Simulation summary

When VNaF₄ (001) (P2₁/c, No. 14) (11.0 Å thick film) is calculated with GGA-PBEsol, the work function Φ is 4.05 eV.

When a (100)-cut slab of CuBaGe₃ (~9 Å thick, indexed on the ordered crystal's axes) is calculated with GGA-PBEsol, the work function Φ is 3.62 eV.